Computed values

Within r²SCAN, BiFeOTe$_2$ (P1) is found to have an occupation n_6s per Bi atom of 1.8, an occupied Bi 6s band centre relative to E$_F$ of -10.76 eV, an occupation n_6p per Bi atom of 1.9, an occupied Bi 6p band centre relative to E$_F$ of -4.32 eV, an occupation n_3d per Fe atom of 6.4 and an occupied Fe 3d band centre relative to E$_F$ of -3.20 eV.
Within r2SCAN+rVV10, SmBiO$_2$Br$_2$ (P4mm) is found to have a m*$_{DOS}$ (electrons) of 0.29 m_0, a CB effective density of states at 300 K of 4e+18 cm⁻³, an energy separation between the two lowest conduction bands of 2.40 eV, a hole effective mass m$_h$* of 1.6 m_0, a m$_{dh}$* of 4.8 m_0 and a N$_V$ (300 K) of 2.7e+20 cm⁻³.